First-principles data

At the PET-MAD-S 1.6 (machine-learned potential) level, CoNi<sub>3</sub>Ge<sub>2</sub>Si<sub>2</sub> [Pm, #6] (under biaxial strain of +3% in the (001) plane) shows a volume of 12.8 A^3/atom. At the PBEsol level, Ga<sub>6</sub>P<sub>5</sub>As [P3m1, #156] (shear strain of +4.5% between the [0001] and [1-100] directions) shows a lowest optical phonon frequency at Γ (imaginary shown as negative) of 44.09 1/cm.